clean (100) surface of TiN, MoCl5 adsorbed on a full inhibitor layer of benzenethiol (bound by PhSH → C6H5S* + ½ H2; 2.8 per nm²), 1.78 nm² surface unit cell, gas-phase pressure of 10 Pa by transition-state theory on optB88-vdW//r2SCAN+rVV10 (remark: not checked against measurements; with estimated vibrations) → log10 of the equilibrium fractional coverage by the intact molecule at 400 °C, ignoring reactions 0.0
the reaction cyclo[CH2CH2CH2CH2CH2]* → cyclo[CH2CH2CH2CH2CH]* + H* on Si-terminated C49-TiSi2(021) (axes a < c < b) by r2SCAN+rVV10//rev-vdW-DF2 (remark: the same calculation in rev-vdW-DF2 missed its lab check) → activation energy (Ea) relative to the adsorbed reactant state 1.31 eV, ETS − E(gas-phase reactant) 0.93 eV
substitutional H on an O site in amorphous indium gallium oxide (In/Ga = 1/2), average, 4 sites, each with 2 In + 1 Ga around it by HSE06 (remark: a learned potential made the glass; not checked against measurements) → energy of reaction per H for incorporation of H from H2 gas into the vacancy, q = 0 before and +1 after filling, EF at CBM (negative = exothermic) 0.03 eV, energy of reaction per H for incorporation of H from H2 gas into the vacancy, q = +2 before and +1 after filling, EF at CBM (negative = exothermic) -0.98 eV
dissociative electron ionisation of isolated SnH(NH2) (products: SnH, NH2⁺, 2 e⁻) by B2GP-PLYP-D3(BJ)//ωB97X-D3(BJ) (remark: not checked against measurements) → thermodynamic threshold energy at 0 K 14.27 eV
OSiO adsorbed on Si-terminated tetragonal WSi2(112) by rev-vdW-DF2 (remark: this method missed its lab check; the surface itself rearranges) → ΔEf (vs. H2O(g), SiH4(g), H2(g)) -2.75 eV
[Al(C3H2O4)2(H2O)2]− in water, octahedral, singlet, ligand bound by 4 carboxyl O; ligand, in any protonation state: malonate by B3LYP-D4/C-PCM with 12 explicit outer waters → average Al–O(carboxyl) bond length 1.881 Å, average Al–Ow bond distance 1.916 Å, number of H-bonds donated by the solute to the outer waters 4, number of hydrogen bonds accepted from outer-sphere water molecules 8
clean monoclinic HfO2(-111) surface, surface Hf atom (bonded to 6 O, and to N of the adsorbate; 1.1 Å below the adsorbate-free surface's top heavy atom) beside intact adsorbed SiMe2(NMe2)2, 0.76 nm⁻² coverage by r2SCAN+rVV10 (remark: at best metastable, as a reacted form is lower) → length of the shortest hafnium–oxygen bond 2.06 Å, maximum Hf–O bond length 2.27 Å, length of the Hf-N bond to the adsorbed species 2.62 Å
Si0.5Ge0.5(100)-(2×1), with one Cl on each dimer atom, one impact of a neutral 50 eV Ar atom, incident along the normal, aimed at a point 0.1 Å from the middle of the widest gap between the top atoms, on a line that passes 1.85 Å from Ge 1.2 Å below the top and 0.23 Å from Ge 2.5 Å below the top, slab at 0 K, depths below the host's highest atom, negative above it by r2SCAN molecular dynamics (remark: the slab is thin for this impact; one trajectory, not a mean) → depth of the projectile at t = 26.1 fs -0.66 Å, depth of the projectile at t = 30.4 fs -0.01 Å, depth of the projectile at t = 41.2 fs 1.34 Å, depth of the projectile at t = 88.1 fs -0.32 Å, depth of the projectile at t = 156.6 fs -3.05 Å, depth of the projectile at t = 201.6 fs -4.84 Å
adsorbed SiH2OCH(CH2N(CH3)2)(CH3) on δ-Ni2Si(100) (Ni termination, lattice parameters b < a < c) by rev-vdW-DF2 → d_min(N–Ni), adsorbate N to surface Ni 2.06 Å, d_min(Si–Ni), adsorbate Si to surface Ni 2.26 Å, d_min(H–Ni), adsorbate H to surface Ni 1.58 Å, r_max(C–C), adsorbate-internal bonds 1.53 Å, longest carbon-nitrogen bond length in the adsorbate 1.50 Å, d(C–O) in the adsorbate 1.42 Å
amorphous phase of In-Ga-Zn-O with 3:1:2 cation stoichiometry, O atom (bonded to 1 In and 2 Ga; to 2 In and 2 Ga without the defect; 2.95 Å from the defect) at interstitial H (charge +1; as a hydroxyl; nearest metals In at 2.5 Å, Zn at 2.5 Å, Zn at 2.5 Å, Ga at 2.7 Å and Ga at 3.0 Å) by r²SCAN (remark: not checked against measurements; a learned potential made the glass; without the cell's charged background, about 0.2 eV higher per unit of positive charge; with the core hole its sign may differ) → initial-state chemical shift of the O 1s binding energy from its mean in the defect-free film -0.08 eV, ΔEB(O 1s, initial state) with respect to the same site in the defect-free cell -0.27 eV
c-indium(III) oxide, defect pair of tungsten on the indium site and nitrogen on the oxygen site, charge +2, on the In site with 6 O at 2.13 to 2.23 Å, atom: W with 1 N at 1.80 Å and 5 O at 1.91 to 2.30 Å, part of the defect by PBEsol ΔSCF on r2SCAN geometries (remark: such values missed their lab check, which had only other elements) → W 4f XPS chemical shift vs. W on the In site (q = +3) -1.09 eV
LiSrGe2 [Pnma], at the r2SCAN equilibrium geometry, lattice constants ordered b < a < c by HSE06 → Sharvin conductance per unit area through the (111) plane 0.273 ×10¹⁵ S/m²